Calculated properties

DFT-PBEsol predicts that GeBi2Se2Te2 in R-3m has a lowest zone-center optical phonon frequency (negative if imaginary) of 30.93 cm^-1.
PET-OMat-S (machine-learned potential) predicts that NbV3Ge8 in Immm has a lowest zone-center optical phonon frequency (negative if imaginary) of 107.1 cm^-1.
DFT-PBEsol predicts that CoYGe in P6_3/mmc has a lowest zone-center optical phonon frequency (negative if imaginary) of 46.84 cm^-1.
DFT-PBEsol gives In4Fe3Mn in P4/mmm a lowest zone-center optical phonon frequency (negative if imaginary) of 57.20 cm^-1.
DFT-PBEsol gives Zn4Lu in I4/mmm a lowest zone-center optical phonon frequency (negative if imaginary) of 47.04 cm^-1.
PBEsol+D3 gives ordered Sr0.8Ca0.2O in I4/m a lowest zone-center optical phonon frequency (negative if imaginary) of 141.8 cm^-1.
MACE-MPA-0 (machine-learned potential) gives Na2AgAsSeS3 in Cm a lowest zone-center optical phonon frequency (negative if imaginary) of 44.97 cm^-1.
SevenNet-l3i5 (machine-learned potential) predicts that Pt5Cu in Cmmm has a lowest zone-center optical phonon frequency (negative if imaginary) of 93.67 cm^-1.